{"formula": "Na3SbTe3", "sg": "P213", "case": "neutral Te vacancy", "xc": "r²SCANh", "vacancy-induced change in total magnetic moment [μ_B]": 0.00}
{"formula": "1:2 ordered perovskite barium magnesium niobium oxide", "case": "neutral niobium vacancy (VNb)", "xc": "r2SCAN", "vacancy-induced change in total magnetic moment [μ_B]": 1}
{"formula": "orthorhombic Ti3Si", "sg": "Cmcm", "case": "neutral titanium vacancy (VTi)", "xc": "PBEsol", "vacancy-induced change in total magnetic moment [μ_B]": 0.00}
{"formula": "orthorhombic Bi2Ga4O9", "sg": "Pbam", "case": "neutral oxygen vacancy (VO)", "xc": "r2SCAN", "vacancy-induced change in total magnetic moment [μ_B]": 0.00}
{"formula": "orthorhombic MgZn2S3", "sg": "Cmc2_1", "case": "neutral zinc vacancy (VZn)", "xc": "r²SCAN+rVV10", "vacancy-induced change in total magnetic moment [μ_B]": 0.00}
{"formula": "tetragonal Pb2HfTiO6", "sg": "I4mm", "case": "neutral lead vacancy (VPb)", "xc": "r2SCAN", "vacancy-induced change in total magnetic moment [μ_B]": 0.00}
{"formula": "cubic ordered Cd0.25Zn0.75Se", "sg": "P-43m", "case": "neutral selenium vacancy (VSe)", "xc": "HSE06", "vacancy-induced change in total magnetic moment [μ_B]": 0.00}
{"formula": "HfZr2Se6", "sg": "P-3m1", "case": "neutral Se vacancy", "xc": "r²SCAN+rVV10", "vacancy-induced change in total magnetic moment [μ_B]": 0.40}
{"formula": "Zn2TiO4", "sg": "P4322", "case": "neutral Ti vacancy", "xc": "r2SCAN", "vacancy-induced change in total magnetic moment [μ_B]": 2}
{"formula": "orthorhombic GaAlAsP", "sg": "I2_12_12_1", "case": "neutral aluminum vacancy (VAl)", "xc": "r2SCAN", "vacancy-induced change in total magnetic moment [μ_B]": 3}
{"formula": "monoclinic Ag2ZnSiO4", "sg": "Pc", "case": "neutral oxygen vacancy (VO)", "xc": "r²SCAN+rVV10", "vacancy-induced change in total magnetic moment [μ_B]": 0.00}
{"formula": "tetragonal Mn2Fe5Al", "sg": "I4/mmm", "case": "neutral iron vacancy (VFe)", "xc": "r2SCAN", "vacancy-induced change in total magnetic moment [μ_B]": -2.58}
{"formula": "tetragonal Cu9In11Se20", "sg": "I-4", "case": "neutral indium vacancy (VIn)", "xc": "r2SCAN", "vacancy-induced change in total magnetic moment [μ_B]": 0.00}
{"formula": "double perovskite LiLa2IrO6", "case": "neutral oxygen vacancy (VO)", "xc": "r2SCAN", "vacancy-induced change in total magnetic moment [μ_B]": 0.00}
{"formula": "tetragonal ordered Mg0.5Cd0.5Te", "sg": "P-4m2", "case": "neutral magnesium vacancy (VMg)", "xc": "r²SCAN+rVV10", "vacancy-induced change in total magnetic moment [μ_B]": 0.00}
{"formula": "orthorhombic Dy2InSe", "sg": "Cmcm", "case": "neutral indium vacancy (VIn)", "xc": "r2SCAN", "remark": "4f moments left out", "vacancy-induced change in total magnetic moment [μ_B]": 0.00}
{"formula": "tetragonal Ba4In2Te2S5", "sg": "P4/mbm", "case": "neutral sulfur vacancy (VS)", "xc": "r2SCAN", "vacancy-induced change in total magnetic moment [μ_B]": 0.00}
{"formula": "Zr4SiC3", "sg": "P63/mmc", "case": "neutral Si vacancy", "xc": "r2SCAN", "vacancy-induced change in total magnetic moment [μ_B]": 0.00}
{"formula": "orthorhombic LuZr2N3", "sg": "Immm", "case": "neutral nitrogen vacancy (VN)", "xc": "r2SCAN", "vacancy-induced change in total magnetic moment [μ_B]": 0.00}
{"formula": "monoclinic bismuth orthoborate", "sg": "P2_1/c", "case": "neutral oxygen vacancy (VO)", "xc": "r2SCAN", "vacancy-induced change in total magnetic moment [μ_B]": 0.00}
{"formula": "orthorhombic YTi2O5", "sg": "Pmn2_1", "case": "neutral titanium vacancy (VTi)", "xc": "r²SCAN+U", "vacancy-induced change in total magnetic moment [μ_B]": 4}
{"formula": "monoclinic Pt3Cu7", "sg": "C2/m", "case": "neutral platinum vacancy (VPt)", "xc": "r2SCAN", "vacancy-induced change in total magnetic moment [μ_B]": 0.00}
{"formula": "monoclinic Ca3PbTi4O12", "sg": "Pm", "case": "neutral titanium vacancy (VTi)", "xc": "r2SCAN", "vacancy-induced change in total magnetic moment [μ_B]": 0.00}
{"formula": "tetragonal AgMg2InTe4", "sg": "I-42m", "case": "neutral tellurium vacancy (VTe)", "xc": "r²SCAN+rVV10", "vacancy-induced change in total magnetic moment [μ_B]": 0.00}